NiPtSi2 (space group Pmc21) by DFT (r2SCAN) -> volume 13.5 A^3/atom
Gd4Cu2O (space group I4/mmm), (102)-oriented surface by DFT (r2SCAN) -> vacuum work function 2.80 eV
LaCo2Al9 (space group P6/mmm), (21-30)-oriented surface, without spin polarization by DFT (PBEsol) -> γ_surf 1.52 J/m²
In2SeS2 (space group R-3m) by DFT (r2SCAN) -> formation energy per atom -0.70 eV/atom
Cs2Sr2Te3 (space group R-3m), (0001)-oriented surface by band alignment in G0W0 (on r2SCAN's bands) -> G₀W₀ ionisation potential (IP) 2.50 eV, electron affinity from one-shot GW -0.58 eV
TiRu3 (space group Pm-3m), (211)-oriented surface by DFT (r2SCAN) -> γ_surf 2.59 J/m²
Cr2C (space group Pnnm) by DFT (r2SCAN) -> shear modulus G 107 GPa, E 251 GPa
Cs2SrSiO4 (space group Pca21) by DFT (r2SCAN) -> ρ_calc 4.66 g cm⁻³, energy relative to competing phases 28 meV atom⁻¹, E_coh 5.02 eV/atom